First-principles data

low-density a-InGaZnO4 model with ρ = 4.75 g·cm⁻³, Ga atom (neighbours O at 1.83, 1.86, 1.89 and 1.91 Å; nearest metal In at 3.10 Å; 3.9 Å from the defect) at an O vacancy (charge +2; the missing O was bonded to 2 In and 1 Ga; nearest metals Ga at 2.0 Å, In at 2.4 Å, Zn at 2.8 Å, Ga at 2.8 Å and In at 2.8 Å) by LAK ΔSCF on r2SCAN geometries (remark: not checked against measurements; a learned potential made the glass; includes a lasting rearrangement of the glass; without the cell's charged background, about 0.2 eV higher per unit of positive charge) -> Ga 2p BE shift vs. mean Ga BE of the defect-free film 0.23 eV
Ga2O3 (amorphous), Ga atom (with a share of the trapped electrons; neighbours O at 1.95, 1.97, 1.98 and 2.21 Å; nearest metal Ga at 2.51 Å; 3.36 Å from the defect) at interstitial H (charge -1; as a hydroxyl; nearest metals Ga at 2.4 Å, Ga at 2.6 Å, Ga at 2.7 Å, Ga at 2.8 Å and Ga at 2.9 Å) by r2SCAN ΔSCF (remark: not checked against measurements; a learned potential made the glass; metals trap two of the electrons, and in HSE06 such forms are almost never as stable as charge +1; includes a lasting rearrangement of the glass; without the cell's charged background, about 0.2 eV higher per unit of positive charge) -> Ga 2p BE shift vs. mean Ga BE of the defect-free film -0.36 eV